First-principles data

CmAs in Fm-3m, (001) surface, 11.6 Å film by DFT (LDA) → net magnetic moment 1.75 μB/atom